{"compound": "interstitial O in a stack of monoclinic HfO2(010) between Pt(111) electrodes", "system": "1.9 Å from the electrode's outer plane at interface 2, 9.4×10¹³ per cm²", "method": "HSE06", "remark": "one site in one model; run without spin; not checked against measurements", "E_f at the electrode's E_F (O2 molecule reference) [eV]": -2.40}
{"compound": "MgO", "space_group": "Fm-3m", "system": "C on Mg's site, charge -2, 2 unpaired electrons, C relaxed off the site, like an interstitial beside a vacancy, no free-carrier scattering, 1e20 defects/cm³", "method": "r2SCAN + T-matrix and Boltzmann transport", "remark": "this method missed its lab check on dopants that give free carriers; the defect's scattering is probably a little low; leaves out scattering by the defect's spin or reorientation", "mean phonon-defect scattering rate τ⁻¹ at 2 THz from the force-constant perturbation V_K alone [ns⁻¹]": 48, "mean phonon-defect scattering rate τ⁻¹ at 3 THz from the force-constant perturbation V_K alone [ns⁻¹]": 310, "mean phonon-defect scattering rate τ⁻¹ at 4 THz from the force-constant perturbation V_K alone [ns⁻¹]": 220, "mean phonon-defect scattering rate τ⁻¹ at 6 THz from the force-constant perturbation V_K alone [ns⁻¹]": 280, "mean phonon-defect scattering rate τ⁻¹ at 8 THz from the force-constant perturbation V_K alone [ns⁻¹]": 250, "mean phonon-defect scattering rate τ⁻¹ at 12 THz from the force-constant perturbation V_K alone [ns⁻¹]": 270}
{"compound": "a-SiO2 surface, OH coverage 4.1 nm⁻²", "system": "etch step (*O)2Si(OH)2 + H2O(g) → (*O)Si(OH)3 + *OH (H2O breaking the Si-O back bond), initial Si site coordination: 4 O at 1.60/1.63/1.64/1.64 Å, A_cell = 1.45 nm²", "method": "RPBE//r2SCAN+rVV10", "remark": "not checked against measurements; one patch of a glass that a learned potential made; one site of one small amorphous model; the surface is metastable, as it has a lower form", "E_ads before reaction (negative = bound) [eV]": -0.11}
{"compound": "gaseous FeCl2(CO)2", "system": "name: dicarbonyldichloroiron", "method": "ωB97M-V//ωB97X-D3(BJ)", "remark": "a ground state's spin is unsure", "energy change of the cation on relaxation from the neutral geometry [eV]": -0.26}